## HfO$_2$ with the monoclinic P21/c structure, Er acceptors on 6.25% of the cation sublattice, O-site vacancies (1.56%) providing charge compensation, clamped to the polar phase's (111) plane at +2% biaxial strain, in its own lowest orientation, one quasi-random Hf30Er2O63 cell
r2SCAN+rVV10 results
Er effective coordination number: 6.8
average first-shell bond length of Er: 2.252 angstrom
Hf effective coordination number: 6.6
average first-shell bond length of Hf: 2.120 angstrom
O effective coordination number: 3.4
average first-shell bond length of O: 2.123 angstrom